At the DFT-PBEsol level, CsAsN$_2$ (space group #227) (remark: doubtful: two programs disagree under PBEsol) shows a volume of 16.7 Å³/atom.

According to GFN1-xTB (tight binding), Pb3SeTe2 (space group P-3m1) has a volume of 28.6 Å³/atom.